{"formula": "Al2Zn2Ce (112)", "sg": "I4/mmm", "xc": "RPBE", "adsorption energy of H by RPBE [eV]": -0.14, "adsorption energy of CH3 by RPBE [eV]": 0.67, "adsorption energy of H less that of CH3 by RPBE [eV]": -0.81}
{"formula": "Ir7Fe", "sg": "Fm-3m", "xc": "DFT (r2SCAN)", "largest atomic moment [μB]": 3.39, "magnetisation [T]": 0.00, "size of the spin polarisation at Fermi level [%]": 0.00, "lead of parallel spins over the best other order [meV per magnetic atom]": -100}
{"formula": "Ga3Zn3Mg10", "sg": "P-62m", "xc": "r2SCAN, harmonic", "lowest optical phonon at Γ (negative if imaginary) by r2SCAN [cm⁻¹]": -23, "highest phonon at Γ without the LO shift by r2SCAN [cm⁻¹]": 360, "lowest phonon among the waves that double the cell (negative if imaginary) by r2SCAN [cm⁻¹]": -24, "most imaginary phonon (negative, or 0 if there is none) by r2SCAN [cm⁻¹]": -24, "top of the phonon spectrum by r2SCAN [cm⁻¹]": 360}
{"formula": "AgYSrS3", "sg": "C2/m", "xc": "DFT (r2SCAN)", "calculated least direct gap [eV]": 1.21}
{"formula": "GaCo2Fe8 (10-1)", "sg": "C2/m", "xc": "DFT (r2SCAN)", "work function [eV]": 4.51}
{"formula": "La3Au4In7", "sg": "C2/m", "xc": "DFT (r2SCAN)", "bulk modulus [GPa]": 78}
{"formula": "Ru2Mn2Cu3CaO12 (100)", "sg": "Pn-3", "case": "slab: large", "xc": "DFT (r2SCAN)", "adsorption energy of H2O by r2SCAN [eV]": -0.93, "adsorption energy of NH3 by r2SCAN [eV]": -1.54, "adsorption energy of H2O less that of NH3 by r2SCAN [eV]": 0.615}
{"formula": "Mg2Si2As3P", "sg": "C2", "xc": "DFT (r2SCAN)", "electronic permittivity behind the polarons": 8.46, "static permittivity behind the polarons": 10.7, "mean energy of the longitudinal polar phonons [meV]": 47}